First-principles data

Ag7Zn2Al3 (P2/m) / r²SCAN / CIE L*: 88 / a* value: 1 / b* value: 1 / CIELAB chroma C*: 1
Sc3Zr2N4 (R-3m) / r²SCAN / unscreened Drude ħω_p: 3.51 eV / minimum Drude plasma frequency over polarization directions: 1.64 eV / lowest plasmon energy ħω_pl: 14.00 eV / plasmonic quality factor −ε_1/ε_2 at 633 nm: 0.71 / percentage of solar radiation absorbed by an opaque slab: 41 % / T_lum (film thickness 10 nm): 45 %
Ca5YMg4 (Pmmm) / r²SCAN / Ca-3d N(E_F) per eV per Ca atom: 0.77 / Y-4d N(E_F) per eV per Y atom: 1.20
MnHfF6 (R-3) / GW (G0W0@r2SCAN) / computed direct band gap: 8.20 eV / computed E_g (with SOC): 8.19 eV / QP weight at the VBM: 0.78 / quasi-particle pole strength at the conduction band bottom: 0.86
NaAg2AcF8 (I422) / r²SCAN / silver 4d occupation number per atom: 9.3 / VBM-referenced center of mass of the occupied Ag 4d partial DOS: -2.37 eV / actinium 6d occupation number per atom: 0.8 / VBM-referenced center of mass of the occupied Ac 6d partial DOS: -3.52 eV / actinium 5f occupation number per atom: 0.4 / VBM-referenced center of mass of the occupied Ac 5f partial DOS: -3.05 eV
PdAuO2 (P63/mmc) / r²SCAN / V_zz(O): 1.10 ×10²¹ V/m² / (V_xx − V_yy)/V_zz at the O site: 0.00 / unsigned quadrupole coupling constant (QCC) of O: 0.682 MHz / highest O NQR frequency: 0.204 MHz
La6BiAs2S3 (C2/m) / r2SCAN+rVV10 / CIE L*: 59 / a* value: -4 / b* value: -3 / CIELAB chroma C*: 5
Mg3Au2Sn (P4/mmm) / r²SCAN / heat of formation: -0.44 eV per atom
C14H10Cl2N2 (P21/c) / r2SCAN+rVV10 / chlorine 3p occupation number per atom: 5.1 / VBM-referenced center of mass of the occupied Cl 3p partial DOS: -3.59 eV
TiV (P21/m) / r²SCAN / heat of formation: 0.04 eV per atom
ytterbium orthoaluminate (Pnma) / r²SCAN / hole eff. mass (c direction): 4.8 mₑ / hole mass along the a-axis: 11 mₑ / hole effective mass along the b axis: 15 mₑ
Cs4RbKBi2 (P-6m2) / HSE06 / computed bandgap energy: 0.40 eV